## Fe7Ni in Im-3m
r²SCAN results
enthalpy of formation: -0.04 eV/atom

## Pr2NI in P6_3/mmc
isotropic Eliashberg theory in r²SCAN results
isotropic Eliashberg Tc (r2SCAN): 0.0 K